{"compound": "the gas-phase dissociation S2F10 → SF5 + SF5", "system": "parent molecule: disulfur decafluoride", "method": "ωB97M-V//ωB97X-D3(BJ)", "remark": "not checked against measurements", "bond dissociation energy (BDE) at 0 K [eV]": 1.63}
{"compound": "HCl-modified H:Si(100)-(2×1) (1.7 added HCl/nm², originally one H per dimer atom)", "system": "recoil ejection of SiH2 from the surface, single trajectory, recoil energy 6.457 eV, whole SiH₂ group kicked along the outward surface normal, 2 Si–Si bonds to the surface, group's Si atom 1.82 Å below the topmost atom, 1.18 nm² cell, 0 K", "method": "r2SCAN molecular dynamics", "pull-back force on SiH₂ at 206.84 fs [eV/Å]": 0.04, "pull-back force on SiH₂ at 284.62 fs [eV/Å]": 0.02}
{"compound": "adsorbed SiHCH₃ on the Si-terminated (011) facet of IrSi (axes chosen so that b < a < c)", "method": "r2SCAN+rVV10//rev-vdW-DF2", "remark": "the same calculation in rev-vdW-DF2 missed its lab check", "formation energy E_f with respect to gaseous CH₄, SiH₄ and H₂ [eV]": -1.42}
{"compound": "the reaction Al(CH3CH(CH2)CH3)3Cl* + Ti(CH3)Cl2* → Al(CH3CH(CH2)CH3)2Cl* + Ti(CH3CH(CH2)CH3)(CH3)Cl2* on Al-terminated γ-TiAl(110)", "method": "optB88-vdW//rev-vdW-DF2", "remark": "this method puts whole depositions too far uphill", "energy of reaction with all species adsorbed separately [eV]": -0.43}
{"compound": "zirconium aluminum antimonide Zr₅AlSb₃", "space_group": "P6₃/mcm, no. 193", "system": "after r2SCAN structural relaxation", "method": "LAK + Boltzmann transport with a constant relaxation time", "remark": "the same calculation in r2SCAN missed its lab check on Hall coefficients for a constant mean free path", "ordinary Hall effect (OHE) coefficient in a weak a-axis magnetic field at 295 K (negative for electrons) [×10⁻¹⁰ m³/C]": 2.32, "ordinary weak-field Hall coefficient at 295 K with the field along the c axis (negative for electron-like carriers) [×10⁻¹⁰ m³/C]": -8.94, "ordinary Hall coefficient R0 in the weak-field limit at 295 K, averaged over directions (negative for electron-like carriers) [×10⁻¹⁰ m³/C]": -1.43}
{"compound": "reaction Mo(NH2)Cp2* → MoCp2* + NH2* on Mo/N-terminated β-Mo2N(001)", "method": "optB88-vdW//rev-vdW-DF2", "remark": "this method puts whole depositions too far uphill", "energy of reaction with all species adsorbed separately [eV]": -0.26}
{"compound": "gas-phase ion-pair formation e⁻ + IrCp(cod) → Ir(cod)⁺ + Cp⁻ + e⁻", "system": "cod: 1,5-cyclooctadiene", "method": "r2SCAN-D4//ωB97X-D3(BJ)", "remark": "not checked against measurements", "thermodynamic threshold energy at 0 K [eV]": 8.89}
{"compound": "bare Cu(111)", "system": "reaction [C6H6N]* + Hf(OtBu)4 → OtBu* + [C6H6N]Hf(OtBu)3 (Hf(OtBu)4 = tetrakis(tert-butoxo)hafnium) at a full inhibitor layer of aniline (bound by aniline → C6H6N* + ½ H2; 5.4 per nm²), 1.48 nm² cell, gas at 10 Pa", "method": "transition-state theory on r2SCAN+rVV10", "remark": "not checked against measurements; a surface atom is drawn up, over an unknown barrier; an inhibitor lifts off the surface, over an unknown barrier; an unconfirmed saddle; with estimated vibrations", "Arrhenius activation energy of the reaction from the adsorbed state at 250 °C [eV]": 2.50, "log10 A (s⁻¹), reaction from the adsorbed state, 250 °C": 11.6, "log10 of the rate constant from the adsorbed state in s⁻¹ at 250 °C": -12.5, "log kb (base 10, backward reaction, s⁻¹) at 250 °C": 8.5, "base-10 logarithm of the reactive sticking coefficient, 250 °C": -28.5}
{"compound": "the aqueous cleavage of the Si-Si bond of Si(AsH2)(SiH3)(OH)-SiH3 (a cluster model of silicon with arsenic) by HF2⁻", "system": "3 further explicit waters, etchant at 1 mol/L, associative path", "method": "LC-ωPBE-D3(BJ)/SMD//B3LYP-D4", "remark": "this method missed its lab check", "Gibbs free energy barrier at 25 °C (largest rise from the reactants or any preceding minimum) [kJ/mol]": 93.2, "log10 of the pseudo-first-order Eyring rate constant per bond in s⁻¹ at 25 °C and 1 mol/L etchant": -3.5}
{"compound": "coordination of the NO₃⁻ anion to [Cu(H₂O)₄]⁺ in water to yield neutral [Cu(NO₃)(H₂O)₃] and release one H₂O", "system": "ligand, in any protonation state: nitrate", "method": "ωB97M-V/SMD//B3LYP-D4 with no outer waters", "remark": "this method missed its lab check; the method's mean absolute error on like measurements is 8.1 log units", "binding constant expressed as log10 K at 25 °C": 0.7, "standard Gibbs energy of reaction (ΔrG°) at 25 °C [kJ/mol]": -4.1}
{"compound": "the gas-phase dissociative ionization e⁻ + AlCl(OSiMe3) → Al(OSiMe3)⁺ + Cl + 2 e⁻", "method": "B2GP-PLYP-D3(BJ)//ωB97X-D3(BJ)", "remark": "not checked against measurements", "thermodynamic threshold energy at 0 K [eV]": 11.44}
{"compound": "Al", "space_group": "Fm3̄m, no. 225", "system": "loosely packed step along the [112̄] direction on the (111) facet, obtained from the unreconstructed stepped (354) surface with single-layer steps and 11.4 Å terraces", "method": "r2SCAN+rVV10 on rescaled PBEsol geometries", "remark": "this method missed its lab check", "E_step per period along the step [meV]": 512, "E_step per unit length [meV/Å]": 105.0}